Hg1 K1 Sb1 (P4/nmm, No. 129), temperature: 600
functional: PET-MAD, anharmonic (SCPH), on a structure that the potential relaxed and DFT didn't
lowest static frequency in the superlattice at 600 K by SCPH in a learned potential: 11 cm⁻¹
static frequency of the softest mode that doubles the cell at 600 K by SCPH in a learned potential: 11 cm⁻¹
static frequency of the lowest optical mode at Γ at 600 K by SCPH in a learned potential: 26 cm⁻¹
static frequency of the lowest optical mode at Γ, if it's polar, at 600 K by SCPH in a learned potential: 26 cm⁻¹
anharmonicity σ, with zero-point motion, at 600 K by SCPH in a learned potential: 0.59
volume at 600 K by SCPH in a learned potential: 34.85 Å³ per atom

Ag1 Pb3 Sb1 Te5 (R3m, No. 160), temperature: 600
functional: PET-OMat, anharmonic (SCPH), on a structure that the potential relaxed and DFT didn't
lowest static frequency in the superlattice at 600 K by SCPH in a learned potential: -3 cm⁻¹
static frequency of the softest mode that doubles the cell at 600 K by SCPH in a learned potential: -3 cm⁻¹
static frequency of the lowest optical mode at Γ at 600 K by SCPH in a learned potential: 18 cm⁻¹
static frequency of the lowest optical mode at Γ, if it's polar, at 600 K by SCPH in a learned potential: 18 cm⁻¹
anharmonicity σ at 600 K by SCPH in a learned potential: 0.59
volume at 600 K by SCPH in a learned potential: 34.34 Å³ per atom

AgBiSn3Te5 (R3m), temperature: 600
functional: PET-OMat, anharmonic (SCPH), on a structure that the potential relaxed and DFT didn't
lowest static frequency in the superlattice at 600 K by SCPH in a learned potential: -1 cm⁻¹
static frequency of the softest mode that doubles the cell at 600 K by SCPH in a learned potential: -1 cm⁻¹
static frequency of the lowest optical mode at Γ at 600 K by SCPH in a learned potential: 21 cm⁻¹
static frequency of the lowest optical mode at Γ, if it's polar, at 600 K by SCPH in a learned potential: 21 cm⁻¹
anharmonicity σ at 600 K by SCPH in a learned potential: 0.56
volume at 600 K by SCPH in a learned potential: 33.30 Å³ per atom